With transition-state theory with Eckart tunneling on PBE0-D3(BJ)//ωB97X-D3(BJ), we obtain for TaI5 + N2H4 → Ta(NH2NH)I4 + HI (gas-phase protonolysis) (remark: the same calculation in ωB97M-V missed its lab check on rates; overstated, as the saddle lies below the reactants) a base-10 logarithm of the limiting high-pressure rate constant k∞ in cm³ molecule⁻¹ s⁻¹ at 100 °C of -9.7, a base-10 logarithm of the limiting high-pressure rate constant k∞ in cm³ molecule⁻¹ s⁻¹ at 200 °C of -10.8, a base-10 logarithm of the limiting high-pressure rate constant k∞ in cm³ molecule⁻¹ s⁻¹ at 300 °C of -11.7 and a base-10 logarithm of the limiting high-pressure rate constant k∞ in cm³ molecule⁻¹ s⁻¹ at 400 °C of -12.2.

With ωB97M-V/SMD//B3LYP-D4, we obtain for the aqueous cleavage of the Si-H bond of Si(OH)F2-H by water (3 further explicit waters, in pure water, an alternative to the lowest path found, associative path) (remark: this method missed its lab check) a ΔG‡ at 25 °C (maximum rise in G from the reactants or any prior minimum) of 77.9 kJ/mol.

Calculations on a vacancy of La in hexagonal La2O3 (P-3m1) (charge 0, spin 1/2, about C1 symmetry, nucleus: O with 1 O at 1.33 Å and 5 La at 2.78 to 2.91 Å, 1.33 Å from the atom with the most spin) with HSE (remark: a lower, rearranged state exists; the state is in doubt) yield a smallest-magnitude principal value of the ¹⁷O hyperfine tensor of 32.3 MHz, a principal component of A(¹⁷O) with the second-largest magnitude of 36.9 MHz, a ¹⁷O A-tensor eigenvalue of largest magnitude of -169 MHz and a core-polarization contribution to the ¹⁷O isotropic hyperfine coupling constant of 55.1 MHz.

Calculations on the gas-phase dissociative electron attachment e⁻ + VF5 → VF4⁻ + F with B2GP-PLYP-D3(BJ)//ωB97X-D3(BJ) (remark: not checked against measurements) yield a reaction threshold energy from thermochemistry at 0 K of -0.27 eV.